DFT results

formula; system; method; remark; result
Ru3 cluster on Ru(0001); lowest-energy structure lying parallel to the surface; r2SCAN+rVV10; -; "shortest Ru-Ru distance in the cluster 2.48 Å; min. distance to a surface ruthenium atom 2.46 Å; Σq_Bader over the cluster atoms -0.04 e; sum of the Hirshfeld spin moments of the cluster atoms 0.0 μB; cluster/support interaction energy with the isolated cluster kept at its adsorbed geometry (positive for attraction) 10.47 eV"
bare wurtzite ZnO(10-10); "surface O atom (bonded to 3 Zn, and to Mo of the adsorbate; 0.1 Å above the adsorbate-free surface's top heavy atom; O-Zn 2.00 to 2.10 Å, O-adsorbate Mo 2.10 Å) beside the adsorbed product of the step MoO2Cl2 → MoO2Cl* + Cl*, coverage 0.75 per nm²"; r2SCAN on r2SCAN+rVV10 geometries; the product may have lower forms; "O Bader charge (ground state) -1.24 e; net Bader charge of the core-ionized oxygen atom, core-hole charge included -0.81 e"
CaF2-type cobalt disilicide; point defect Si_Co; DFT-PBEsol; not checked against measurements; principal value of the isotropic elastic dipole tensor, P (positive = expansive) 9.2 eV
gas-phase dissociative ionization e⁻ + ZnMe(NCO) → Zn(NCO)⁺ + CH3 + 2 e⁻; -; ωB97M-V//ωB97X-D3(BJ); not checked against measurements; Eth (thermochemical, 0 K) 12.23 eV
reaction Ti(CH3)Cl3(g) + 4 SiH2I2(g) → TiSi2(s) + 3/2 SiCl2(g) + 1/2 SiI2(g) + CH4(g) + 7 HI(g); -; ωB97M-V with measured sublimation enthalpies and rev-vdW-DF2's formation energy of the solid; this method missed its lab check; enthalpy of reaction at 298 K 5.03 eV
an isolated pair of neutral Mg and Br atoms; lowest electronic state found, positive if the Br end is positive; scalar-relativistic r2SCAN; -; "permanent dipole moment (PDM) at R = 2 Å -1.76 D; permanent dipole moment (PDM) at R = 2.2 Å -2.61 D"
Ti(CH₃)₂Cl₂* on Al-terminated Al₃Ti(110); -; rev-vdW-DF2; -; "adsorbate net charge from Bader charge analysis -1.72 e; adsorption-induced work function shift Δφ for a surface area of 1.4 nm² per adsorbate -0.07 eV; top harmonic vibrational frequency of the adsorbed species 2994 cm⁻¹"
RuAl (110) surface, bare before adsorption, with 8.0 × 10¹⁴ S atoms/cm² adsorbed; reaction 1/2 S2(g) → S(surface), 1.00 nm² surface cell; rev-vdW-DF2//r2SCAN+rVV10; "r2SCAN+rVV10 missed its lab check; r2SCAN+rVV10's magnetism here may be an artefact"; "avg. reaction energy, zero to current coverage -2.69 eV; avg. reaction energy, initial coverage 4.0 nm⁻², final coverage as stated -2.39 eV"
a-WO₃ surface (4.1 OH nm⁻²) representing the native oxide of tungsten; reaction OH* + H2 → H* + H2O, surface cell area 1.46 nm², p = 10 Pa; transition-state theory on rev-vdW-DF2//r2SCAN+rVV10; "r2SCAN+rVV10 missed its lab check on barriers; an upper limit; from a constrained structure, not a true saddle; one patch of a glass that a learned potential made; with estimated vibrations"; "log10 of the net rate per site in s⁻¹ at 150 °C, ignoring competing reactions -15.1; log10 of the net rate per site in s⁻¹ at 250 °C, ignoring competing reactions -11.4; log10 of the net rate per site in s⁻¹ at 350 °C, ignoring competing reactions -9.0; log10 of the net rate per site in s⁻¹ at 450 °C, ignoring competing reactions -7.1"
bare W(110) surface; "reaction [C2H5S]* + HfCl4 → Cl* + [C2H5S]HfCl3 at a full inhibitor layer of diethyl disulfide (bound by Et2S2 → 2 C2H5S*; 2.7 per nm²), surface cell area 1.48 nm², p = 10 Pa"; transition-state theory on r2SCAN+rVV10; "not checked against measurements; from a constrained structure, not a true saddle; with estimated vibrations"; "kB T² d ln k/dT for the reaction from the adsorbed state at 250 °C 0.64 eV; log10 of the first-order pre-exponential factor for reaction of the adsorbed species in s⁻¹ at 250 °C 11.8; lg(k/s⁻¹) for the reaction starting from the adsorbed state, 250 °C 5.6; log10(k_rev/s⁻¹) at 250 °C 7.7; log10 of the reactive sticking probability at 250 °C -8.3"
amorphous InGaZnO4 with 6.9 OH per nm²; "surface In atom (bonded to 5 O; 4.2 Å below the adsorbate-free surface's top heavy atom) beside reacted SiCl4 (split into Cl3Si (on O) and Cl (on Ga)), coverage 0.86 per nm²"; HSE06 ΔSCF on r2SCAN+rVV10 geometries; "its lab check passed, but had no case like this; one small patch, and a learned potential made the glass; the surface is metastable, as it has a lower form; other products may be lower"; In 3d5/2 binding energy shift relative to the substrate peak 0.22 eV
perovskite-type SrTiO₃ in which aluminum replaces 1 of the titanium atoms and fluorine replaces 1 of the oxygen atoms in 4 formula units; most favorable arrangement found, cell and ions relaxed, space group P4, referred to pseudo-cubic axes a ≤ b ≤ c; DFT-PBEsol; "the same calculation in r2SCAN+rVV10 missed its lab check; the cell is polar, so this may be a frozen ferroelectric's response; omits the quantum motion that keeps real SrTiO3 non-polar"; "soft phonon frequency for polarization along a 31 cm⁻¹; soft phonon frequency for polarization along b 31 cm⁻¹; soft-mode frequency (E ∥ c) 96 cm⁻¹; soft-mode fraction of the ionic dielectric constant along a 0.11; relative contribution of the soft mode to the lattice dielectric constant along b 0.11; soft-mode fraction of the ionic dielectric constant along c 0.36"